DFT results

GGA-PBE gives hexagonal LuGaGe (P-6m2) a volume per atom of 20 Å3/atom. WC predicts that BaPbN2C2S2Cl2 (Pm) (-0.8% uniaxial strain along [010]) (remark: doubtful) has a harmonic average of the effective mass of holes over crystal directions of 0.920 m₀.